4H-SiC (space group P63mc), interstitial H next to interstitial O, 4H polytype, charge -1, Cs symmetry, local vibrational mode: the 3rd highest of 4 by r2SCAN (remark: the structure may be metastable in r2SCAN) => share of the mode's kinetic energy (on the defect's H) 0.94, angle of the motion from the c axis (for the defect's H) 16 degrees